Calculations on a C atom (in CO; bonded to O, and to O and C of the surface) of reacted CO (turned into C2H3O (with CH3 from the slab, on O)) on α-cristobalite SiO2(101) with 4.9 OCH3 per nm² (coverage 0.61 per nm²) with r2SCAN on r2SCAN+rVV10 geometries (remark: other products may be lower) yield a ground-state QTAIM charge of C of 1.60 e. With r2SCAN on r2SCAN+rVV10 geometries, we obtain for a C atom (in C6H17HfN3; bonded to 3 H and N; one of 5 alike) of the adsorbed product of the step O-Hf(NMe2)3* + O → O-Hf(NMe2)2(NMeCH2)* + OH (earlier: Hf(NMe2)4 binds at O-H and loses NMe2 as HNMe2) on hydroxylated m-HfO<sub>2</sub>(-111) with terminal and bridging OH coverages of 2.3 and 2.3 nm⁻² (surface coverage 0.76 nm⁻²) (remark: the product may have lower forms) a ground-state QTAIM charge of C of 0.34 e, a final-state partial charge on C from Bader analysis, including the charge of the core hole of -0.76 e, a core-hole-induced increase in the adsorbate's Bader electron count (overestimates CT) of 0.18 and an initial-state C 1s CLS range over like atoms (max − min) of 0.25 eV. With r2SCAN on r2SCAN+rVV10 geometries, we obtain for a C atom (in C12H9Co2O6; bonded to O and Co, and to 3 Ru of the surface; one of 2 alike) of reacted dicobalt hexacarbonyl tert-butylacetylene (split into C12H9Co2O6 (on O and Ru) and H (on Ru)) on Ru(0001)-(2×2) with 0.25 ML of O in hcp sites (surface coverage 0.57 nm⁻²) (remark: other products may be lower) a ground-state QTAIM charge of C of 0.52 e, a final-state partial charge on C from Bader analysis, including the charge of the core hole of -0.20 e, a core-hole-induced increase in the adsorbate's Bader electron count (overestimates CT) of 1.10 and an initial-state C 1s CLS range over like atoms (max − min) of 0.10 eV. With r2SCAN on r2SCAN+rVV10 geometries, we obtain for a C atom (in C11H10Co2O5; bonded to H, C and 2 Co) of the adsorbed product of the step CCTBA → CO* + C11H10Co2O5* (CCTBA dissociates at its Co-C bond) on bare Ir(111) (coverage 0.98 per nm²) (remark: the product may have lower forms) a ground-state QTAIM charge of C of -0.26 e.